DFT results

WC gives Na12Au2CuAgO8 (Amm2, No. 38) a CBM effective mass of 0.94 m_0.

PBEsol gives Ga3B3As5N (P31m, No. 157) a CBM effective mass of 0.36 m_0.

PBEsol predicts that Pb3CdSeTe3 (Amm2, No. 38) has a CBM effective mass of 0.21 m_0.

PBE+D3(BJ) gives a nanosheet of In2SeS (Cm, No. 8) (2 layers) a CBM effective mass of 0.18 m_0.

r²SCAN+rVV10 predicts that AuI (P42/ncm, No. 138) has a CBM effective mass of 0.52 m_0.

PBE predicts that Al7P3Sb2As2 (P1, No. 1) (remark: doubtful) has a CBM effective mass of 0.33 m_0.

r2SCAN gives Hf6ZrTiO16 (Amm2) (remark: doubtful) a CBM effective mass of 3.85 m_0.

r²SCAN+rVV10 gives W2MoS3Se3 (Cm) (remark: doubtful) a CBM effective mass of 0.54 m_0.

PBE+D3(BJ) gives a sheet of Bi2InSbTe6 (Cm) (1 layer) a CBM effective mass of 0.32 m_0.

LDA gives ZrTiSi2O8 (Pm, No. 6) (remark: doubtful) a CBM effective mass of 2.46 m_0.

RPBE predicts that Au3AsS3 (R3c, No. 161) (remark: doubtful) has a CBM effective mass of 0.34 m_0.

PBEsol predicts that Y2Al3In3N8 (R-3m) has a CBM effective mass of 0.43 m_0.

PBE gives Cd6TeSSe4 (Cm, No. 8) a CBM effective mass of 0.06 m_0.

PBE predicts that GeSnSiN4 (I212121) has a CBM effective mass of 0.24 m_0.

r2SCAN gives low cristobalite (SiO2) a CBM effective mass of 0.53 m_0. Measurements on SiO2 (amorphous) find an electron mass of 0.5 m_e (film, tunnelling effective mass, thermally grown thin oxide, Fowler-Nordheim tunnelling).

r2SCAN gives Cu2GaAlO4 (Pnnm) a CBM effective mass of 0.55 m_0.

r²SCAN+D4 predicts that B3P2N (Cmc21, No. 36) has a CBM effective mass of 0.36 m_0.

r2SCAN gives Sc2Al3InN6 (C2/m, No. 12) a CBM effective mass of 0.60 m_0.

LDA gives In4TeSeS2 (Pm, No. 6) a CBM effective mass of 0.09 m_0.

PBE gives GaB3As4 (P-43m) a CBM effective mass of 0.26 m_0.

PBE gives GaAl5PSb3As2 (Pm, No. 6) a CBM effective mass of 0.09 m_0.

r2SCAN gives Cs2HgCl4 (P21, No. 4) a CBM effective mass of 0.70 m_0.

PBE gives Cd5SeTe4 (R3m) a CBM effective mass of 0.05 m_0.

r2SCAN gives Sc2InN3 (Immm) a CBM effective mass of 0.44 m_0.

r²SCAN+rVV10 predicts that GaAl3B2AsP5 (Cm, No. 8) has a CBM effective mass of 0.31 m_0.

LDA gives Cs2TiBrI2Cl3 (Cm, No. 8) (remark: doubtful) a CBM effective mass of 1.30 m_0.

LDA gives Cd2AlGa3Se8 (C2, No. 5) a CBM effective mass of 0.14 m_0.

LDA gives a nanosheet of PbV2O6 (C2/m, No. 12) (1 layer) (remark: doubtful) a CBM effective mass of 4.83 m_0.

PBE+D3(BJ) gives a nanosheet of Mo3S4SeTe (Cm, No. 8) (1 layer) (remark: doubtful) a CBM effective mass of 0.64 m_0.

rVV10 gives Sn4Ge4Te9S3 (P1, No. 1) (remark: doubtful: the gap is so narrow that the bands may be inverted) a CBM effective mass of 0.31 m_0.

LDA gives GeP (C2/m, No. 12) (remark: doubtful) a CBM effective mass of 0.25 m_0.

PBE predicts that BaScAlB2O7 (R3) has a CBM effective mass of 0.58 m_0.